NaTl in Fd-3m, #227
functional: LDA+SOC
calculated band gap: 0.00 eV